Calculated properties

crystal & case & method & separation of the zinc and carbon atoms between which the reaction forms a bond [Å] & zinc-carbon bond order from Mayer analysis for the bond that the reaction forms \\
\hline
intermediate in the gas-phase ligand-exchange reaction B(CH$_{2}$CH$_{3}$)(CH$_{3}$)$_{2}$ + Zn(C$_{2}$H$_{5}$)$_{2}$ → B(CH$_{2}$CH$_{3}$)$_{2}$(CH$_{3}$) + Zn(C$_{2}$H$_{5}$)(CH$_{3}$) & singlet, with both the old and the new bonds & ωB97X-D3(BJ) & 2.26 & 0.28 \\